Within HSE06 (relaxed in HSE06), interstitial H in amorphous In-Sn oxide (In:Sn = 5:1) (155-atom sample no. 5) (remark: a learned potential made the glass; the activation energy is too high, to judge by measurements on In-Ga-Zn oxides) is found to have a percolation barrier for migration, referenced to the deepest site, charge +1 of 1.40 eV.
interstitial H in amorphous In-Mg oxide (In:Mg = 5:1) (145-atom sample no. 3) was studied in HISS (remark: a learned potential made the glass; the activation energy is too high, to judge by measurements on In-Ga-Zn oxides), where its percolation barrier for migration, referenced to the deepest site, charge +1 equals 1.56 eV.
Within HSE, interstitial hydrogen in low-density amorphous InGaZnO4 (4.75 g/cm³) (independent structural model 7 with 168 atoms) (remark: a learned potential made the glass; the activation energy is too high, to judge by measurements) is found to have a percolation barrier for migration, referenced to the deepest site, charge +1 of 1.39 eV.
Within HSE06 (relaxed in HSE06), hydrogen interstitial (H_i) in a-In-Sn-Zn-O with In:Sn:Zn = 4:1:1 (independent structural model 1 with 150 atoms) (remark: a learned potential made the glass; the activation energy is too high, to judge by measurements on In-Ga-Zn oxides) is found to have a percolation barrier for migration, referenced to the deepest site, charge +1 of 1.26 eV.